Computed values

[PBEsol ΔSCF on r²SCAN+rVV10 geometries] dried amorphous SiO2, with strained, exposed Si and 1.4 free OH per nm², Si atom (bonded to H and 3 C) of intact adsorbed SiHMe3, coverage 0.69 per nm² (remark: not checked against measurements; one small patch, and a learned potential made the glass; the surface is metastable, as it has a lower form; at best metastable, as a reacted form is lower): core-level Si 2p3/2 binding-energy shift (relative to Si bonded to H and 3 C in gaseous SiHMe3) = 1.01 eV
[PBEsol ΔSCF on r²SCAN+rVV10 geometries] hydroxylated monoclinic HfO₂ (-111) facet with 2.3 terminal OH and 2.3 μ-OH groups per nm², Si atom (bonded to 3 H and N; one of 2 alike) of intact adsorbed trisilylamine, coverage 0.76 per nm² (remark: not checked against measurements): core-level Si 2p3/2 binding-energy shift (relative to Si bonded to 3 H and N in gaseous SiH3(NSi2H6)) = -1.67 eV
[r²SCAN ΔSCF on r²SCAN+rVV10 geometries] clean Si(100)-p(2×2) surface with asymmetric dimers, Si atom (in Cl5Si2; bonded to 3 Cl and Si) of reacted Si2Cl6 (split into Cl5Si2 (on Si) and Cl (on Si)), coverage 0.85 per nm² (remark: not checked against measurements; other products may be lower): core-level Si 2p3/2 binding-energy shift (relative to Si bonded to 3 Cl and Si in gaseous Si2Cl6) = -1.30 eV, initial-state part of the Si 2p3/2 shift (relative to Si bonded to 3 Cl and Si in gaseous Si2Cl6) = 0.23 eV, final-state (screening) part of the Si 2p3/2 shift (relative to Si bonded to 3 Cl and Si in gaseous Si2Cl6) = -1.53 eV
[PBEsol ΔSCF on r²SCAN+rVV10 geometries] bare RuAl(110), Si atom (bonded to H and 3 Cl) of intact adsorbed SiHCl3, coverage 1.00 per nm² (remark: not checked against measurements; at best metastable, as a reacted form is lower): core-level Si 2p3/2 binding-energy shift (relative to Si bonded to H and 3 Cl in gaseous SiHCl3, after adding the adsorbate-free surface's work function) = -1.84 eV
[RPBE ΔSCF on r²SCAN+rVV10 geometries] O-covered Mo(110) (0.50 ML, threefold sites, 2×1), Si atom (in ClH2Si; bonded to 2 H and Cl, and to O of the surface) of reacted SiH2Cl2 (split into ClH2Si (on O) and Cl (on Mo)), coverage 0.89 per nm² (remark: not checked against measurements; other products may be lower): core-level Si 2p3/2 binding-energy shift (relative to Si bonded to 2 H and 2 Cl in gaseous SiH2Cl2, after adding the adsorbate-free surface's work function) = -1.67 eV
[PBEsol ΔSCF on r²SCAN+rVV10 geometries] hydroxylated α-Al2O3(0001), with 15.3 bridging OH per nm², Si atom (bonded to 2 F, and to O of the surface) of intact adsorbed SiF2, coverage 0.73 per nm² (remark: not checked against measurements): core-level Si 2p3/2 binding-energy shift (relative to Si bonded to 2 F in gaseous SiF2) = -4.03 eV
[r²SCAN ΔSCF on r²SCAN+rVV10 geometries] 0.25 ML O(fcc)/Ir(111)-(2×2), Si atom (in HISi; bonded to H and I, and to O and Ir of the surface) of reacted SiH2I2 (split into HISi (on Ir and O), OH (with O from the slab, with no bond to the surface) and I (on Ir)), coverage 0.98 per nm² (remark: not checked against measurements; other products may be lower): core-level Si 2p3/2 binding-energy shift (relative to Si bonded to 2 H and 2 I in gaseous SiH2I2, after adding the adsorbate-free surface's work function) = -1.97 eV, initial-state part of the Si 2p3/2 shift (relative to Si bonded to 2 H and 2 I in gaseous SiH2I2, after adding the adsorbate-free surface's work function) = 0.23 eV, final-state (screening) part of the Si 2p3/2 shift (relative to Si bonded to 2 H and 2 I in gaseous SiH2I2, after adding the adsorbate-free surface's work function) = -2.20 eV
[r²SCAN ΔSCF on r²SCAN+rVV10 geometries] bare, unpassivated amorphous InGaZnO₄, Si atom (in C6H18N3Si; bonded to 3 N, and to O of the surface) of reacted SiH(NMe2)3 (split into C6H18N3Si (on O and Zn) and H (on Ga)), coverage 0.86 per nm² (remark: not checked against measurements; one small patch, and a learned potential made the glass; other products may be lower): core-level Si 2p3/2 binding-energy shift (relative to Si bonded to H and 3 N in gaseous SiH(NMe2)3) = 1.32 eV, initial-state part of the Si 2p3/2 shift (relative to Si bonded to H and 3 N in gaseous SiH(NMe2)3) = 2.23 eV, final-state (screening) part of the Si 2p3/2 shift (relative to Si bonded to H and 3 N in gaseous SiH(NMe2)3) = -0.91 eV
[r²SCAN ΔSCF on r²SCAN+rVV10 geometries] Ru(0001), with a quarter layer of O in hcp hollows (2×2), Si atom (bonded to N and 3 C) of intact adsorbed SiMe3(NMe2), coverage 0.99 per nm² (remark: not checked against measurements; the hole is probably overscreened in this small cell): core-level Si 2p3/2 binding-energy shift (relative to Si bonded to N and 3 C in gaseous SiMe3(NMe2), after adding the adsorbate-free surface's work function) = 0.01 eV, final-state (screening) part of the Si 2p3/2 shift (relative to Si bonded to N and 3 C in gaseous SiMe3(NMe2), after adding the adsorbate-free surface's work function) = -1.70 eV
[r²SCAN ΔSCF on r²SCAN+rVV10 geometries] TiN(111) covered by 2/3 ML O + 1/3 ML OH, both on the N sites that continue the bulk lattice, Si atom (in C7H18NSi, which has no bond to the surface; bonded to N and 3 C) of reacted trimethyl(pyrrolidino)silane (turned into C7H18NSi (with H from the slab, with no bond to the surface)), coverage 1.08 per nm² (remark: not checked against measurements; an idealized termination; other products may be lower; the hole is probably overscreened in this small cell; a charge-transfer final state, so the main line may lie higher): core-level Si 2p3/2 binding-energy shift (relative to Si bonded to N and 3 C in gaseous SiMe3(NC4H8), after adding the adsorbate-free surface's work function) = 0.79 eV, final-state (screening) part of the Si 2p3/2 shift (relative to Si bonded to N and 3 C in gaseous SiMe3(NC4H8), after adding the adsorbate-free surface's work function) = -1.23 eV